First-principles data

formula; space group; case; method; remark; result; lab value
Ga2SiO5; Pnma; neutral Si interstitial, 32-atom cell, from the pure elements; DFT (LDA); doubtful: it includes the strain energy of another functional's geometry; formation energy E_f 3.48 eV; -
orthorhombic ordered Hf0.5Ti0.5NCl; No. 25; -; PBE+D3(BJ); doubtful; electron effective mass m* 0.48 mₑ; -
tetragonal Nd2O2Sb; No. 139; -; DFT-PBE; -; ΔE_f -2.58 eV/atom; -
orthorhombic CHfTi; No. 65; -; DFT-r2SCAN; -; density of states within about 0.2 eV of the Fermi energy 0.535 states/eV per atom; -
hexagonal AsFe6P2; No. 174; -; revPBE; -; net spin moment 1.03 μ_B/atom; -
hexagonal LiZn5; No. 189; -; PET-MAD-S 1.6 (machine-learned potential); -; ΔE_f -0.15 eV/atom; -
orthorhombic B2GaP3; No. 36; Si_B defect (site 2 of 2), x_Si = 12.5%; DFT-PBE; -; "a-axis lattice constant 3.451 Å; lattice constant b 18.38 Å; cell parameter along the c axis 5.659 Å; average distance from the dopant site to its 4 nearest neighbors 2.220 Å; per-atom volume change ΔV/V_0 3.824 %"; -
cubic KI (potassium iodide); No. 221; (1 1 0) surface plane, 12.3-Å-thick slab; PBE+D4; -; E_vac − E_CBM 2.00 eV; KI (Fm-3m): electron affinity = 1.1 eV
orthorhombic Sb2Se3; Pnma; I substituting for Se (3-fold site), 1 in 24; MACE-MPA-0+D3(BJ) (machine-learned potential); -; substitution energy E_sub -0.29 eV; -
hexagonal MoS4V; No. 187; W_Mo defect, 1-in-4 replacement; SevenNet-0 (machine-learned potential); doubtful: it includes the strain energy of another functional's geometry; substitution energy E_sub 0.16 eV; -
trigonal ordered Al0.75In0.25Te0.25Se0.375S0.375; No. 156; -; PBE+D3(BJ)+SOC; -; formation energy referenced to the P3m1 phases of In8Te2Se3S3 and Al8Te2Se3S3 24.59 meV per atom; -
monoclinic Se6TaY; No. 6; 2D slab, layer number N = 1; DFT-r2SCAN; -; density of states within about 0.2 eV of the Fermi energy 0.229 states/eV per atom; -